LAK ΔSCF on r2SCAN geometries run on amorphous In-Ga-Zn-O (In:Ga:Zn = 4:2:3), O atom (neighbours Ga at 1.97 Å (which has 6 O), In at 2.09 Å (4 O), In at 2.09 Å (5 O); 3.55 Å from the defect) at an O vacancy holding one H (charge -1; as H on metal; the missing O was bonded to 1 In, 1 Ga and 2 Zn; nearest metals Ga at 1.7 Å, Zn at 1.9 Å, Zn at 1.9 Å, In at 2.6 Å and Ga at 3.2 Å) (remark: not checked against measurements; a learned potential made the glass; metals trap two of the electrons, and in HSE06 such forms are almost never as stable as charge +1; without the cell's charged background, about 0.2 eV higher per unit of positive charge) finished: core-level O 1s binding-energy shift (relative to its element's mean in the defect-free film) = -0.34 eV
PBEsol ΔSCF on HSE06 geometries run on SiO2 on Si(110), O atom (bonded to 2 Si at 1.62 Å with an angle of 132°; 3.3 Å from the defect's centre; 2.5 Å into the amorphous SiO2 from the interface) at a Si dangling bond (backed by three Si, a centre of the Pb family) with added F (charge 0; 0.1 Å into the Si from the interface) in a stack (remark: atoms' shifts narrowly missed their lab check; one small model of the interface) finished: core-level O 1s binding-energy shift (relative to the mean line inside the amorphous SiO2 without the defect) = -0.36 eV, initial-state part of the O 1s shift (relative to the mean line inside the amorphous SiO2 without the defect) = -0.12 eV, final-state (screening) part of the O 1s shift (relative to the mean line inside the amorphous SiO2 without the defect) = -0.24 eV
HSE06 ΔSCF on r2SCAN geometries run on HfZrO4 (HZO) (Pc, no. 7), defect pair of a Ga dopant on a Hf site and a Ta dopant on a Hf site, polar orthorhombic phase, Hf and Zr in alternate (001) planes, charge -2, atom: O with 1 Ta at 1.90 Å, 2 Zr at 2.13 to 2.23 Å and 1 O at 2.43 Å, 1.9 Å from the defect (remark: such values missed their lab check) finished: core-level O 1s binding-energy shift (relative to the same site in the perfect crystal) = -0.82 eV, core-level O 1s binding-energy shift (relative to the mean over O's sites in the perfect crystal) = -0.58 eV
r2SCAN ΔSCF on HSE06 geometries run on bilayer of a-HfO2 on top of a-SiO2, added O atom (bonded to 1 Si at 1.62 Å and 2 Hf at 2.04 to 2.29 Å; 1.1 Å into the amorphous HfO2 from the interface) at interstitial O (charge -2; 1.1 Å into the amorphous HfO2 from the interface) in a stack (remark: atoms' shifts narrowly missed their lab check; one small model of the interface) finished: core-level O 1s binding-energy shift (relative to the mean line inside the amorphous HfO2 without the defect) = -0.45 eV
PBEsol ΔSCF on r2SCAN+rVV10 geometries run on HfO2(-111) (monoclinic, hydroxylated, 2.3 terminal OH + 2.3 bridging OH + 2.3 H2O per nm²), O atom (bonded to C; accepting 2 H bonds from O) of intact adsorbed hexafluoroacetylacetone (enol), surface coverage 0.76 nm⁻² (remark: not checked against measurements; at best metastable, as a reacted form is lower; a bond of the surface opens) finished: core-level O 1s binding-energy shift (relative to O bonded to C in gaseous Hhfac) = -2.53 eV
LAK ΔSCF on r2SCAN geometries run on amorphous In-Ga-Zn-O (In:Ga:Zn = 2:3:1), O atom (of a hydroxyl; neighbours Ga at 1.91 Å (which has 4 O), In at 2.25 Å (5 O), Zn at 2.45 Å (5 O); H at 0.982 Å; 0.98 Å from the defect) at interstitial H (charge +1; as a hydroxyl; nearest metals Ga at 2.5 Å, In at 2.7 Å, In at 2.9 Å, Zn at 3.1 Å and Ga at 3.1 Å) (remark: a learned potential made the glass; without the cell's charged background, about 0.2 eV higher per unit of positive charge) finished: core-level O 1s binding-energy shift (relative to its element's mean in the defect-free film) = 1.08 eV
LAK ΔSCF on r2SCAN geometries run on amorphous In-Ga-O with In:Ga = 1:1, O atom (neighbours Ga at 1.86 Å (which has 4 O), Ga at 1.90 Å (5 O), In at 2.10 Å (6 O)), melt-quench model no. 7, without defects (remark: not checked against measurements; a learned potential made the glass) finished: core-level O 1s binding-energy shift (relative to its element's mean in the defect-free film) = -0.20 eV
HSE06 ΔSCF on r2SCAN+rVV10 geometries run on clean anatase-TiO2(101) slab, O atom (bonded to H and C; donating an H bond to O) of intact adsorbed CF3COOH, surface coverage 0.86 nm⁻² (remark: not checked against measurements) finished: core-level O 1s binding-energy shift (relative to O bonded to H and C in gaseous CF3COOH) = -2.23 eV
HSE06 ΔSCF run on orthorhombic Hf0.5Zr0.5O2(100) on amorphous SiO2, O atom (bonded to 1 Si at 1.62 Å, 1 Zr at 2.17 Å and 1 Hf at 2.45 Å; 2.9 Å from the defect's centre; 0.2 Å into the amorphous SiO2 from the interface) at an O vacancy with added Cl (charge +1; 0.6 Å into the orthorhombic Hf0.5Zr0.5O2 from the interface) in a stack (remark: atoms' shifts narrowly missed their lab check; one small model of the interface; the alloy is an ordered stand-in) finished: core-level O 1s binding-energy shift (relative to the same atom without the defect) = 0.09 eV
PBEsol ΔSCF on HSE06 geometries run on bilayer of a-HfO2 on top of a-InGaZn4O7, O atom (bonded to 1 H at 1.02 Å, 1 Ga at 1.84 Å and 1 Hf at 2.15 Å; bonded to the added H; at the interface) at an O vacancy with added 2 H (charge +4; 1.8 Å into the amorphous HfO2 from the interface) in a stack (remark: atoms' shifts narrowly missed their lab check; one small model of the interface; includes a wider rearrangement of the stack; the passivant doesn't stay bonded at the defect) finished: core-level O 1s binding-energy shift (relative to the mean line inside the atom's own layer without the defect) = 2.19 eV, initial-state part of the O 1s shift (relative to the mean line inside the atom's own layer without the defect) = 1.66 eV, final-state (screening) part of the O 1s shift (relative to the mean line inside the atom's own layer without the defect) = 0.53 eV
PBEsol ΔSCF on r2SCAN+rVV10 geometries run on SiO2(101) (α-cristobalite, single SiOH: 4.9 nm⁻²), O atom (in C3H9O5Si; bonded to O and Si) of the adsorbed product of the step O-SiMe(OMe)2* + O3 → O-Si(OMe)2(OOOMe)* (earlier: SiMe(OMe)3 binds at O-H and loses OMe as MeOH), surface coverage 0.61 nm⁻² (remark: not checked against measurements; the product may have lower forms; less sure, as electrons probably drifted into a level that the hole pulls down) finished: core-level O 1s binding-energy shift (relative to O bonded to O in gaseous O3) = -3.41 eV
PBEsol ΔSCF on r2SCAN+rVV10 geometries run on bare (1-102) surface of α-Al2O3, O atom (bonded to C, and to Al of the surface) of intact adsorbed acetic acid, surface coverage 0.82 nm⁻² (remark: not checked against measurements; at best metastable, as a reacted form is lower) finished: core-level O 1s binding-energy shift (relative to O bonded to C in gaseous AcOH) = -1.12 eV